DFT results

cubic boron nitride, C_{B}-S_{N} complex, charge +1, spin 1/2, about C3v symmetry, nucleus: B with 4 N at 1.55 to 1.61 Å, 2.6 Å from the atom with the most spin, mean of 6 alike by r2SCAN on HSE06 geometries => boron-11 quadrupole coupling constant (QCC) 0.62 MHz, Voronoi atomic spin population ρ 0.010 electrons